Computed values

Crystal & Space group & Method & Shear modulus [GPa] & Young's modulus [GPa] \\
\hline
La3ZnGaGe4 & Cm & r2SCAN & 45 & 111 \\
orthorhombic Cs₃AuSn₄ & Pmmn & r2SCAN & 8 & 19 \\
Li3Co2GaO6 & C2/m & r2SCAN+U & 98 & 242 \\
GaAl3P4 & P-43m & r2SCAN+rVV10 & 52 & 132 \\
orthorhombic TbCr₆Ge₆ & Amm2 & r2SCAN & 79 & 179 \\
tetragonal Mg₂VRh₅B₂ & P4/mbm & r2SCAN & 96 & 250 \\
double perovskite Tb₂NiMnO₆ & - & r2SCAN+U & 92 & 239 \\
NiUSe3 & Pnma & r2SCAN & 30 & 77 \\
orthorhombic Hf₃CuO & Cmcm & r2SCAN & 83 & 214 \\
monoclinic Ho₂Al₂Ge₃ & C2/m & r2SCAN & 37 & 96 \\
monoclinic CaCr(PO₄)₂ & C2/m & r2SCAN+U & 59 & 144 \\
monoclinic La₂ZnTiO₆ (lanthanum zinc titanate) & P2₁/c & PBEsol & 69 & 181 \\
Ba2GdRuO6 & Fm-3m & r2SCAN & 74 & 190 \\
In4BiP3 & Amm2 & r2SCAN+rVV10 & 26 & 68 \\
CrB-type HfAl & Cmcm & r2SCAN & 81 & 201 \\
CdCo2O4 & Fd-3m & r2SCAN+U & 62 & 170 \\